Simulation summary

1. interstitial oxygen near the 4H-SiC(11̄00)/SiO₂ interface, depth of 0.1 Å in amorphous SiO₂ from interface 2, 3 Si neighbor(s) in charge state +2, 2 Si neighbor(s) in charge state -2: HISS (remark: one site in one model; shallow levels aren't counted; includes a wider rearrangement of the stack; its rebonding leaves an atom further out short of a bond; the defect moves or rebonds away from this site; its depth differs with its charge) lowest-formation-energy charge state with the Fermi level at the valence band edge of 4H-SiC 2 e, stable charge state at the CBM of 4H-SiC -2 e